Calculations on a BaSrSeTe(11-20) slab in No. 160 (film thickness 4.6 Å) with DFT-r2SCAN yield a CBM depth below vacuum of 1.76 eV. Calculations on a CaAu2In(10-10) slab in No. 194 (film thickness 8.1 Å) with DFT-PBEsol yield a work function Φ of 3.76 eV. Calculations on a neutral Ga-on-Pt antisite (site 1 of 4) in Ca2Pt7GaP3 in I-4m2 (26-atom cell, from the pure elements) with DFT-HSE06 (remark: doubtful: it includes the strain energy of another functional's geometry) yield a defect formation enthalpy ΔH_f of 1.16 eV. With DFT-PBEsol, we obtain for LiGaSeS in No. 24 a ΔE_f of -0.96 eV/atom. Calculations on Ni4B4ClF19 in No. 5 with DFT-r2SCAN (remark: not the ground state) yield a cell parameter a of 12.66 Å, a b-axis lattice constant of 7.237 Å and a c lattice constant of 7.426 Å. With DFT-HSE06, we obtain for Rh3Cu in No. 12 an average DOS within approximately ±0.4 eV of the Fermi level of 0.869 states/eV per atom. Calculations on La substituting for Ba in BaGa3Al4 in P4/mmm (1 in 4) with DFT-r2SCAN yield a ΔE_sub of -0.23 eV. Calculations on CoAuCu4Sn6 in No. 164 with DFT-r2SCAN yield an elastic stiffness coefficient c33 of 153.2 GPa, an elastic stiffness coefficient c44 of 60.18 GPa, a ν_H of 0.311, an aggregate compressional wave velocity V_P of 4.130 km/s, an isotropic aggregate V_S of 2.164 km/s and an elastic Debye temperature θ_D of 270.8 K. With r2SCAN+rVV10, we obtain for VFePtPd in No. 119 (remark: doubtful: it includes the strain energy of another functional's geometry) a ΔE_f of -0.34 eV/atom. With DFT (LDA), we obtain for a sheet of RhSeI in P21/m (2 layers) an ionization potential (IP) of 5.16 eV. Calculations on neutral O in an interstitial position in Ti3Mo4RuN8 in No. 8 (32 atoms/cell) with HISS yield an average DOS within approximately ±0.4 eV of the Fermi level of 0.190 states/eV per atom. With DFT-PBEsol, we obtain for Ge-site Si in Mg2Co2Ge in No. 12 (1/6 substitution) an average DOS within approximately ±0.4 eV of the Fermi level of 0.635 states/eV per atom. Calculations on a SrSnS2(010) slab in No. 11 (film thickness 4.1 Å) with DFT-r2SCAN yield a calculated energy gap of 2.19 eV. Calculations on a neutral Bi monovacancy in Pt2BiSe3 in No. 166 (48 atoms/cell) with HSE06+D3(BJ) yield an average DOS within approximately ±0.4 eV of the Fermi level of 0.314 states/eV per atom. Calculations on Sr2Ag in No. 12 with rev-vdW-DF2 yield an average DOS within approximately ±0.2 eV of the Fermi level of 0.699 states/eV per atom. With DFT-PBEsol, we obtain for the (100) surface of Ruddlesden-Popper Ba2SnO4 in I4/mmm (10.4 Å film) a surface energy per unit area of 0.92 J m-2. Calculations on a Ti5C4O(001) slab in No. 71 (film thickness 15.2 Å) with HSEsol yield a work function Φ of 3.57 eV. With DFT-PBEsol, we obtain for Cs3KIn6 in No. 119 (remark: doubtful: the cell and its end members may not have kept one structure) a mixing energy relative to Cs2In3 and K2In3 in the I4/mmm structure of 4.540 meV per atom. With DFT-HSE06, we obtain for VAlF5 in No. 71 a cell parameter a of 3.546 Å, a b-axis lattice constant of 6.237 Å, a c lattice constant of 7.595 Å, a mass density of 3.418 g/cm^3, a mean nearest-neighbour (NN) spacing of 1.828 Å and a shortest interatomic distance of 1.769 Å. Calculations on a two-dimensional crystal of diindium pentatelluride in No. 12 (layer number N = 1) with HSE06+D3 yield a cleavage energy E_cl of 0.20 J m-2. Calculations on a neutral In monovacancy in CoPdAu2In in No. 156 (30 atoms/cell) with DFT-r2SCAN yield an average DOS within approximately ±0.4 eV of the Fermi level of 0.455 states/eV per atom, a total spin moment per cell of 0.081 μB, a largest atomic spin magnetic moment of 2.155 μB and a spin polarization around the Fermi energy of -0.47 %. With DFT-PBEsol, we obtain for a lanthanum fluoride sulfide(11-20) slab in No. 187 (film thickness 4.1 Å) a CBM depth below vacuum of 5.04 eV. Calculations on As-site Si in Fe3As in No. 223 (1/8 substitution) with DFT-r2SCAN (remark: doubtful) yield a total spin moment per cell of 63.3 μB. Calculations on a neutral N monovacancy (site 3 of 3) in InGa6N7 in No. 146 (28 atoms per supercell, pure elements as reference) with DFT-HSE06 (remark: doubtful: it includes the strain energy of another functional's geometry) yield a defect formation enthalpy ΔH_f of 4.24 eV.